## orthorhombic CaMnO₃(010) [Pnma, orthorhombic]
r2SCAN meta-GGA results
remark: may be polar
surface formation energy: 1.43 J m-2

## hexagonal KLiS(112̄4) [P6₃/mmc, hexagonal]
r2SCAN meta-GGA results
surface formation energy: 0.48 J m-2